SrMgNH (R3m, rhombohedral)
functional: PET-OMAD-S (machine-learned potential)
volume: 15 Å³ per atom

Ti₂ZrS₄Se₂ (P3m1, trigonal)
functional: optPBE-vdW
volume: 22 Å³ per atom